Calculated properties

PF(ads) on the mixed Ni–Si termination of NiSi(010) (unit cell edges b < a < c) was studied in rev-vdW-DF2, where its net QTAIM charge on the adsorbate equals -0.92 e, its work-function difference between the surface with and without the adsorbate, one adsorbate per 1.16 nm² equals 0.22 eV and its highest adsorbate normal-mode frequency (harmonic approximation) equals 735 cm^-1. Within r2SCAN+rVV10, tBuNH2 adsorbed on bare C54-TiSi2(001) (coverage 0.64 per nm², intact) (remark: the thin slab distorts; the surface is metastable, as it has a lower form) is found to have a net atoms-in-molecules (Bader) charge on the adsorbate of -0.01 e and a change in work function on adsorption (ΔΦ) of -0.61 eV. acetic acid adsorbed on fluorinated bixbyite In2O3(111), with 3.4 bridging F per nm² (undissociated, 0.56 molecules/nm²) was studied in r2SCAN+rVV10, where its net atoms-in-molecules (Bader) charge on the adsorbate equals 0.00 e and its VL shift upon adsorption equals -0.33 eV. Within r2SCAN+rVV10, SiMe3(NMe2) adsorbed on amorphous Si2N2O with 1.7 NH2, 3.4 OH and 3.4 NH per nm² (undissociated, 0.85 molecules/nm²) (remark: one small patch, and a learned potential made the glass; the surface is metastable, as it has a lower form) is found to have a net atoms-in-molecules (Bader) charge on the adsorbate of 0.05 e and a VL shift upon adsorption of -0.51 eV. HNEtMe adsorbed on amorphous HfO2 with 6.7 OH per nm² (undissociated, 0.84 molecules/nm²) was studied in r2SCAN+rVV10 (remark: one small patch, and a learned potential made the glass), where its net atoms-in-molecules (Bader) charge on the adsorbate equals 0.05 e and its VL shift upon adsorption equals -0.41 eV. Within rev-vdW-DF2, the SiHCl$_{2}$/W(110) adsorption system (remark: some starts fell apart, so it may be short-lived) is found to have a net QTAIM charge on the adsorbate of -0.59 e, a work-function difference between the surface with and without the adsorbate, one adsorbate per 1.14 nm² of 0.14 eV and a highest adsorbate normal-mode frequency (harmonic approximation) of 1516 cm^-1. Within rev-vdW-DF2, Mo(NH)(OH)Cl$_{2}$ adsorbed on the Mo/N-terminated (001) surface of β-Mo$_{2}$N (remark: the program warned about an electronic state) is found to have a net QTAIM charge on the adsorbate of -1.24 e, a work-function difference between the surface with and without the adsorbate, one adsorbate per 1.08 nm² of -0.11 eV and a highest adsorbate normal-mode frequency (harmonic approximation) of 3587 cm^-1. Within rev-vdW-DF2, fluorine adatom on iodine-precovered rhodium (111) (4.0 × 10¹⁴ I atoms/cm²) (slab area 1.01 × 10⁻¹⁴ cm² per cell) is found to have a net QTAIM charge on the adsorbate of -0.64 e, a ΔΦ$_{ads}$ of 0.22 eV and a highest adsorbate normal-mode frequency (harmonic approximation) of 418 cm^-1. Ru(cyclo[CH2CHCHCHCHCH])(cymene) adsorbed on Ru(10-15) (cymene: p-cymene) was studied in rev-vdW-DF2, where its net QTAIM charge on the adsorbate equals -0.69 e, its work-function difference between the surface with and without the adsorbate, one adsorbate per 1.69 nm² equals -1.06 eV and its highest adsorbate normal-mode frequency (harmonic approximation) equals 3061 cm^-1. octafluorocyclobutane adsorbed on bare NiAl(110) (undissociated, 1.08 molecules/nm²) was studied in r2SCAN+rVV10, where its net atoms-in-molecules (Bader) charge on the adsorbate equals -0.08 e and its change in work function on adsorption (ΔΦ) equals -0.12 eV. the CHC(O)CHC(C)O/Mo(111) adsorption system was studied in rev-vdW-DF2, where its net QTAIM charge on the adsorbate equals -2.79 e, its work-function difference between the surface with and without the adsorbate, one adsorbate per 1.2 nm² equals 0.16 eV and its highest adsorbate normal-mode frequency (harmonic approximation) equals 3040 cm^-1. AlMe3 adsorbed on AlN(10-10), with one F on each top Al and one H on each top N (coverage 1.08 per nm², intact) was studied in r2SCAN+rVV10, where its net atoms-in-molecules (Bader) charge on the adsorbate equals 0.07 e and its VL shift upon adsorption equals 0.31 eV. Within r2SCAN+rVV10, Ti(NMe2)4 adsorbed on bare Ge(100), with buckled dimers (p(2×2)) (undissociated, 0.78 molecules/nm²) is found to have a net atoms-in-molecules (Bader) charge on the adsorbate of 0.04 e and a VL shift upon adsorption of -1.50 eV. Within r2SCAN+rVV10, AlMe3 adsorbed on fluorinated rutile TiO2(110), with 5.2 terminal F and 5.2 bridging F per nm² (undissociated, 0.87 molecules/nm²) (remark: the gap nearly closes, so it's sensitive to the cell and method; the surface is metastable, as it has a lower form; at best metastable, as a reacted form is lower in r2SCAN+rVV10) is found to have a net atoms-in-molecules (Bader) charge on the adsorbate of 0.17 e and a VL shift upon adsorption of -0.38 eV. Within r2SCAN+rVV10, Hf(NEtMe)4 adsorbed on bare α-quartz SiO2(0001), closed by siloxane bridges (undissociated, 0.70 molecules/nm²) is found to have a net atoms-in-molecules (Bader) charge on the adsorbate of 0.03 e and a VL shift upon adsorption of 0.06 eV. Within r2SCAN+rVV10, AlMe2Cl adsorbed on GaN(0001), with NH2 on three in four of the top Ga atoms and NH3 on the rest (undissociated, 0.95 molecules/nm²) (remark: the slab has an unscreened polarization field) is found to have a net atoms-in-molecules (Bader) charge on the adsorbate of 0.00 e and a VL shift upon adsorption of 1.22 eV. Within r2SCAN+rVV10, NH$_{3}$ adsorbed at the fluorinated ($\bar{1}$11) face of monoclinic ZrO$_{2}$, 18.0 F per square nanometre (undissociated, 0.75 molecules/nm²) (remark: the surface is metastable, as it has a lower form; a bond of the surface opens) is found to have a net atoms-in-molecules (Bader) charge on the adsorbate of 0.14 e and a VL shift upon adsorption of -0.51 eV. Within r2SCAN+rVV10, SiHCl3 adsorbed on bare Cu(111) (coverage 1.14 per nm², intact) (remark: at best metastable, as a reacted form is lower in r2SCAN+rVV10) is found to have a net atoms-in-molecules (Bader) charge on the adsorbate of -0.03 e and a change in work function on adsorption (ΔΦ) of -0.78 eV. Within rev-vdW-DF2, atomic Pt adsorbed on Pt(111) is found to have a net QTAIM charge on the adsorbate of -0.04 e, a work-function difference between the surface with and without the adsorbate, one adsorbate per 1.29 nm² of -0.31 eV and a highest adsorbate normal-mode frequency (harmonic approximation) of 138 cm^-1. CH$_{2}$CHCHCH on Si-terminated hexagonal MoSi$_{2}$(10$\bar{1}$1) was studied in rev-vdW-DF2, where its net QTAIM charge on the adsorbate equals -1.98 e, its work-function difference between the surface with and without the adsorbate, one adsorbate per 1.07 nm² equals -0.56 eV and its highest adsorbate normal-mode frequency (harmonic approximation) equals 3012 cm^-1. iPrOH adsorbed on bare Si(100), with buckled dimers (p(2×2)) (coverage 0.85 per nm², intact) was studied in r2SCAN+rVV10, where its net atoms-in-molecules (Bader) charge on the adsorbate equals -0.07 e and its VL shift upon adsorption equals -1.01 eV. Al(CH2CHCH2)I adsorbed on Al/Ir-terminated IrAl(110) was studied in rev-vdW-DF2, where its net QTAIM charge on the adsorbate equals 0.50 e, its work-function difference between the surface with and without the adsorbate, one adsorbate per 1.02 nm² equals -0.10 eV and its highest adsorbate normal-mode frequency (harmonic approximation) equals 3070 cm^-1. Within rev-vdW-DF2, Ir(cyclo[CCHCHCHCH]) adsorbed on Si-terminated IrSi(011) (axes b < a < c) is found to have a net QTAIM charge on the adsorbate of -0.86 e, a work-function difference between the surface with and without the adsorbate, one adsorbate per 1.57 nm² of -0.58 eV and a highest adsorbate normal-mode frequency (harmonic approximation) of 3156 cm^-1. Within r2SCAN+rVV10, HCl adsorbed on TiN(111), with a full layer of O in the places of the next N (coverage 1.08 per nm², intact) (remark: an idealized termination) is found to have a net atoms-in-molecules (Bader) charge on the adsorbate of -0.01 e and a change in work function on adsorption (ΔΦ) of 0.49 eV. Within rev-vdW-DF2, Ir(EtCp)(cod) adsorbed on Ir(111) precovered with 5.6 NH per nm² (1.61 nm² cell, cod: 1,5-cyclooctadiene) (remark: the layer has a lower arrangement that the search missed; the search may have missed a lower arrangement of the layer) is found to have a net QTAIM charge on the adsorbate of -0.03 e, a ΔΦ$_{ads}$ of -0.03 eV and a highest adsorbate normal-mode frequency (harmonic approximation) of 3141 cm^-1. atomic H adsorbed on amorphous InGaZnO4 with 6.9 OH per nm² (coverage 0.86 per nm²) was studied in r2SCAN+rVV10 (remark: a self-trapped state could be lower; the gap nearly closes, so it's sensitive to the cell and method; one small patch, and a learned potential made the glass; the surface is metastable, as it has a lower form; a bond of the surface opens), where its net atoms-in-molecules (Bader) charge on the adsorbate equals 0.56 e, its VL shift upon adsorption equals -0.65 eV and its adsorbate spin magnetic moment from Hirshfeld partitioning (absolute value) equals 0.00 μ_B. hydrogen atom bound to the bare aluminum(111) surface (surface concentration 0.91E14 cm-2) was studied in r2SCAN+rVV10 (remark: some Bader basins are ill defined), where its net atoms-in-molecules (Bader) charge on the adsorbate equals -0.99 e. CH3C(CH3)NCHC adsorbed on Si-terminated NiSi2(111) was studied in rev-vdW-DF2, where its net QTAIM charge on the adsorbate equals -1.20 e, its work-function difference between the surface with and without the adsorbate, one adsorbate per 1.15 nm² equals -1.23 eV and its highest adsorbate normal-mode frequency (harmonic approximation) equals 3061 cm^-1. Within rev-vdW-DF2, CH3C(CH2)NCCHN adsorbed on Co/Si-terminated CoSi(100) is found to have a net QTAIM charge on the adsorbate of -1.98 e, a work-function difference between the surface with and without the adsorbate, one adsorbate per 1.17 nm² of -0.35 eV and a highest adsorbate normal-mode frequency (harmonic approximation) of 3116 cm^-1. Within rev-vdW-DF2, the CH$_{2}$C(O)CHC(C)O/Co(0001) adsorption system is found to have a net QTAIM charge on the adsorbate of -1.78 e, a work-function difference between the surface with and without the adsorbate, one adsorbate per 0.85 nm² of -0.31 eV and a highest adsorbate normal-mode frequency (harmonic approximation) of 3021 cm^-1. atomic O adsorbed on hydroxylated α-Al2O3(1-102), with 4.1 terminal OH and 4.1 bridging OH per nm² (surface concentration 0.82E14 cm-2) was studied in r2SCAN+rVV10 (remark: a bond of the surface opens), where its net atoms-in-molecules (Bader) charge on the adsorbate equals -0.74 e, its VL shift upon adsorption equals 0.19 eV and its adsorbate spin magnetic moment from Hirshfeld partitioning (absolute value) equals 0.00 μ_B. Al(CH$_{3}$)Cl adsorbed on the Al-terminated θ-CuAl$_{2}$(001) surface was studied in rev-vdW-DF2, where its net QTAIM charge on the adsorbate equals 0.06 e, its work-function difference between the surface with and without the adsorbate, one adsorbate per 1.46 nm² equals 0.19 eV and its highest adsorbate normal-mode frequency (harmonic approximation) equals 3012 cm^-1.